## free pair of neutral hydrogen and cobalt atoms, screened-to-unscreened ratio of the internuclear potential, for the lowest state found
scalar-relativistic r2SCAN results
remark: not checked against measurements; r2SCAN's free Co atom has a configuration that isn't the lowest in CCSD(T)
screening function χ at an internuclear separation of 0.8 Å: 0.0193
screening function χ at an internuclear separation of 0.9 Å: 0.0103
screening function χ at an internuclear separation of 1 Å: 0.00342
screening function χ at an internuclear separation of 1.1 Å: -0.00166
screening function χ at an internuclear separation of 1.2 Å: -0.00532

## free pair of neutral sodium and cesium atoms, screened-to-unscreened ratio of the internuclear potential, for the lowest state found
scalar-relativistic r2SCAN results
remark: not checked against measurements
screening function χ at an internuclear separation of 1.2 Å: 0.00730
screening function χ at an internuclear separation of 1.3 Å: 0.00574
screening function χ at an internuclear separation of 1.4 Å: 0.00453
screening function χ at an internuclear separation of 1.5 Å: 0.00357
screening function χ at an internuclear separation of 1.6 Å: 0.00279
screening function χ at an internuclear separation of 1.8 Å: 0.00168

## free pair of neutral lithium and molybdenum atoms, screened-to-unscreened ratio of the internuclear potential, for the lowest state found
scalar-relativistic r2SCAN results
remark: not checked against measurements
screening function χ at an internuclear separation of 1.4 Å: 0.00488
screening function χ at an internuclear separation of 1.5 Å: 0.00389
screening function χ at an internuclear separation of 1.6 Å: 0.00304
screening function χ at an internuclear separation of 1.8 Å: 0.00162
screening function χ at an internuclear separation of 2 Å: 0.000576
screening function χ at an internuclear separation of 2.2 Å: -0.000184

## free pair of neutral indium and bismuth atoms, screened-to-unscreened ratio of the internuclear potential, for the lowest state found
scalar-relativistic r2SCAN results
remark: not checked against measurements; lacks spin-orbit coupling, which matters here
screening function χ at an internuclear separation of 2 Å: 0.000133
screening function χ at an internuclear separation of 2.2 Å: 3.39e-05
screening function χ at an internuclear separation of 2.4 Å: -2.81e-05
screening function χ at an internuclear separation of 2.6 Å: -5.72e-05

## free pair of neutral zirconium and thallium atoms, screened-to-unscreened ratio of the internuclear potential, for the lowest state found
scalar-relativistic r2SCAN results
remark: not checked against measurements; r2SCAN's free Zr atom has a configuration that isn't the lowest in CCSD(T); lacks spin-orbit coupling, which matters here
screening function χ at an internuclear separation of 1.1 Å: 0.00426
screening function χ at an internuclear separation of 1.2 Å: 0.00308
screening function χ at an internuclear separation of 1.3 Å: 0.00224
screening function χ at an internuclear separation of 1.4 Å: 0.00164
screening function χ at an internuclear separation of 1.5 Å: 0.00120
screening function χ at an internuclear separation of 1.6 Å: 0.000871

## free pair of neutral sulfur and niobium atoms, screened-to-unscreened ratio of the internuclear potential, for the lowest state found
scalar-relativistic r2SCAN results
remark: not checked against measurements
screening function χ at an internuclear separation of 1.1 Å: 0.00832
screening function χ at an internuclear separation of 1.2 Å: 0.00576
screening function χ at an internuclear separation of 1.3 Å: 0.00383
screening function χ at an internuclear separation of 1.4 Å: 0.00237
screening function χ at an internuclear separation of 1.5 Å: 0.00127
screening function χ at an internuclear separation of 1.6 Å: 0.000450

## free pair of neutral scandium and nickel atoms, screened-to-unscreened ratio of the internuclear potential, for the lowest state found
scalar-relativistic r2SCAN results
remark: not checked against measurements
screening function χ at an internuclear separation of 1.1 Å: 0.00444
screening function χ at an internuclear separation of 1.2 Å: 0.00266
screening function χ at an internuclear separation of 1.3 Å: 0.00147
screening function χ at an internuclear separation of 1.4 Å: 0.000673
screening function χ at an internuclear separation of 1.5 Å: 0.000153
screening function χ at an internuclear separation of 1.6 Å: -0.000182

## free pair of neutral titanium and xenon atoms, screened-to-unscreened ratio of the internuclear potential, for the lowest state found
scalar-relativistic r2SCAN results
remark: not checked against measurements; r2SCAN's free Ti atom has a configuration that isn't the lowest in CCSD(T)
screening function χ at an internuclear separation of 1.6 Å: 0.00196
screening function χ at an internuclear separation of 1.8 Å: 0.00109
screening function χ at an internuclear separation of 2 Å: 0.000578
screening function χ at an internuclear separation of 2.2 Å: 0.000292
screening function χ at an internuclear separation of 2.4 Å: 0.000138
screening function χ at an internuclear separation of 2.6 Å: 5.84e-05

## free pair of neutral gallium and ruthenium atoms, screened-to-unscreened ratio of the internuclear potential, for the lowest state found
scalar-relativistic r2SCAN results
remark: not checked against measurements
screening function χ at an internuclear separation of 2.2 Å: -0.000253

## free pair of neutral lithium and krypton atoms, screened-to-unscreened ratio of the internuclear potential, for the lowest state found
scalar-relativistic r2SCAN results
remark: not checked against measurements
screening function χ at an internuclear separation of 2.4 Å: 0.000398
screening function χ at an internuclear separation of 2.6 Å: 0.000275
screening function χ at an internuclear separation of 2.8 Å: 0.000204
screening function χ at an internuclear separation of 3 Å: 0.000152
screening function χ at an internuclear separation of 3.25 Å: 9.64e-05

## free pair of neutral oxygen and technetium atoms, screened-to-unscreened ratio of the internuclear potential, for the lowest state found
scalar-relativistic r2SCAN results
remark: not checked against measurements
screening function χ at an internuclear separation of 0.45 Å: 0.0852
screening function χ at an internuclear separation of 0.5 Å: 0.0703
screening function χ at an internuclear separation of 0.6 Å: 0.0467
screening function χ at an internuclear separation of 0.7 Å: 0.0295

## free pair of neutral copper and rhodium atoms, screened-to-unscreened ratio of the internuclear potential, for the lowest state found
scalar-relativistic r2SCAN results
remark: not checked against measurements
screening function χ at an internuclear separation of 0.7 Å: 0.0215
screening function χ at an internuclear separation of 0.8 Å: 0.0143
screening function χ at an internuclear separation of 0.9 Å: 0.00974
screening function χ at an internuclear separation of 1 Å: 0.00668
screening function χ at an internuclear separation of 1.1 Å: 0.00453
screening function χ at an internuclear separation of 1.2 Å: 0.00303